Calculated properties

When CoRu5Ir6 (Immm) is calculated with DFT-r2SCAN, the (ρλ)_max (worst transport axis) is 10.0 ×10⁻¹⁶ Ω m².
We ran DFT-r2SCAN on monoclinic Pd8PtGe2 (C2/m, #12) and found that its (ρλ)_max (worst transport axis) is 17.6 ×10⁻¹⁶ Ω m².
When orthorhombic Mg2Pd2Au (Cmc21, #36) is calculated with DFT-r2SCAN, the (ρλ)_max (worst transport axis) is 23.3 ×10⁻¹⁶ Ω m².
We ran DFT-r2SCAN on tetragonal La2IrPdCu (P4/nmm, #129) and found that its (ρλ)_max (worst transport axis) is 73.0 ×10⁻¹⁶ Ω m².
When tetragonal Sc2RhSi2 (P4/mbm, #127) is calculated with DFT-r2SCAN, the (ρλ)_max (worst transport axis) is 21.9 ×10⁻¹⁶ Ω m².
We ran DFT-r2SCAN on orthorhombic Ca2YMg2 (Cmmm, #65) and found that its (ρλ)_max (worst transport axis) is 19.9 ×10⁻¹⁶ Ω m² and its transport spin polarisation is -12 %.
We ran DFT-r2SCAN on La4Ag2Au3 (C2/m) and found that its (ρλ)_max (worst transport axis) is 26.7 ×10⁻¹⁶ Ω m².
We ran DFT-r2SCAN on tetragonal Th5Sc3 (P4/mmm, #123) and found that its (ρλ)_max (worst transport axis) is 21.4 ×10⁻¹⁶ Ω m².